formula & symmetry & system & functional & remark & surface energy [J/m²] \\
\hline
ilmenite-type ZnTiO3 & R-3 & (10-17) surface & r²SCAN+U & - & 0.8 \\
rhombohedral Pd$_{12}$Te (4-3-11) & R-3, no. 148 & - & DFT (PBEsol) & - & 1.5 \\
hexagonal Ga$_{6}$Pd$_{4}$Sr (10-10) & P-6m2, no. 187 & - & r2SCAN meta-GGA & - & 1.0 \\
tetragonal Ti$_{3}$Ba$_{2}$O$_{8}$ (101) & P4bm, no. 100 & - & r2SCAN meta-GGA & - & 0.8 \\
tetragonal lead titanate (111) & - & - & DFT (PBEsol) & - & 0.9 \\
CaLa4Si3O13 & P63 & (10-11) surface & r2SCAN meta-GGA & - & 1.2 \\
tetragonal Zn$_{2}$CdMgS$_{4}$ (110) & I-42m, no. 121 & - & r2SCAN meta-GGA & - & 0.6 \\
AgZnGaPo3 & Cm & (100) surface & r²SCAN+rVV10 & - & 0.4 \\
trigonal TiHg$_{3}$S$_{2}$F$_{6}$ (0001) & P-3m1, no. 164 & - & r²SCAN+U+rVV10 & may be polar & 0.4 \\
FeB-type hafnium monoboride (001) & - & - & DFT (PBEsol) & - & 2.8 \\
orthorhombic Ag$_{2}$S$_{3}$ (111) & Fdd2, no. 43 & - & r2SCAN meta-GGA & - & 0.2 \\
Sc4OsPt3 & P4/mmm & (104) surface & r2SCAN meta-GGA & - & 1.6 \\
tetragonal InCu$_{3}$Te$_{4}$ (103) & P-4m2, no. 115 & - & r²SCAN+rVV10 & - & 0.5 \\
tetragonal AlBaGeF (001) & P4/nmm, no. 129 & - & r2SCAN meta-GGA & - & 0.8 \\
La2BiO2 & I4/mmm & (101) surface & r2SCAN meta-GGA & - & 0.7 \\
cubic ordered W$_{0.25}$Mo$_{0.75}$ (331) & Fm-3m, no. 225 & - & r2SCAN meta-GGA & - & 3.4 \\
tetragonal NbHf$_{2}$Si$_{2}$ (210) & P4/mbm, no. 127 & - & r2SCAN meta-GGA & - & 2.6 \\
monoclinic Ta$_{4}$CN (111) & C2/m, no. 12 & - & r2SCAN meta-GGA & - & 2.3 \\
rhombohedral Cu$_{4}$CaP$_{2}$ (10-17) & R-3m, no. 166 & - & r2SCAN meta-GGA & - & 1.0 \\
monoclinic Mo$_{2}$Hf$_{2}$C$_{3}$ (001) & C2/m, no. 12 & - & r2SCAN meta-GGA & - & 2.4 \\
Zr2Be2Tl & P4/mbm & (110) surface & r2SCAN meta-GGA & - & 1.9 \\
tetragonal WScC$_{2}$ (100) & I4$_{1}$/amd, no. 141 & - & r2SCAN meta-GGA & - & 1.3 \\
trigonal Sb$_{3}$Te$_{2}$ (10-13) & P-3m1, no. 164 & - & r2SCAN meta-GGA & perhaps lowered by a distortion & 0.3 \\
hexagonal barium gallate (11-21) & P6$_{3}$, no. 173 & - & r2SCAN meta-GGA & - & 1.3 \\
trigonal RbGeIO$_{6}$ (0001) & P312, no. 149 & - & r2SCAN meta-GGA & may be polar & 1.1 \\
ThAuSi & P-6m2 & (10-11) surface & r2SCAN meta-GGA & - & 1.2 \\
tetragonal InCa (101) & I4/mmm, no. 139 & - & r²SCAN+rVV10 & - & 0.8 \\
rhombohedral ScBiS$_{3}$ (0001) & R3c, no. 161 & - & r²SCAN+rVV10 & - & 0.7 \\
tetragonal AlFe$_{6}$Ge (210) & P4/mmm, no. 123 & - & r2SCAN meta-GGA & - & 2.3 \\
monoclinic NbRbS$_{5}$ (100) & P2$_{1}$/c, no. 14 & - & r2SCAN meta-GGA & - & 0.1 \\
monoclinic SnZnAsP (11-1) & Cc, no. 9 & - & r²SCAN+rVV10 & may be polar & 1.0 \\
rhombohedral AlCdAsS (11-20) & R3m, no. 160 & - & r2SCAN meta-GGA & - & 0.6 \\